DFT results

Within HSE06, a nearest-neighbor Coᵢ–In_Si pair in silicon-I (charge 0, spin 1, about C3v symmetry, nucleus: Si with 4 Si at 2.35 to 2.36 Å, 4.51 Å from the atom with the most spin, mean of 3 alike) (remark: the isotropic part lacks core polarization) is found to have a Si-29 contact hyperfine constant of -3.45 MHz and an anisotropic ²⁹Si hyperfine constant b (A∥ = a + 2b) of -0.41 MHz.
Within r²SCAN on HSE06 geometries, a pair made of a substitutional vanadium impurity at the Si site and antisite C on the Si sublattice in 4H-silicon carbide (4H polytype, charge 0, spin 1/2, on the quasi-cubic site of Si and the quasi-cubic site of Si, about C1 symmetry, nucleus: Si with 4 C at 1.86 to 1.89 Å, 3.13 Å from the atom with the most spin) (remark: rough, as it's sensitive to the k-mesh; the isotropic part lacks core polarization) is found to have a Si-29 contact hyperfine constant of -26.7 MHz and an anisotropic ²⁹Si hyperfine constant b (A∥ = a + 2b) of -1.16 MHz.
Ag_Si in beta-silicon nitride (space group P6₃/m) (charge +1, spin 2, about Cs symmetry, nucleus: Si with 4 N at 1.69 to 1.74 Å, 3.6 Å from the atom with the most spin, mean of 2 alike) was studied in DD-PBE0 on HSE06 geometries (remark: the ground state is unsure; the isotropic part lacks core polarization), where its Si-29 contact hyperfine constant equals 5.69 MHz and its anisotropic ²⁹Si hyperfine constant b (A∥ = a + 2b) equals 0.24 MHz.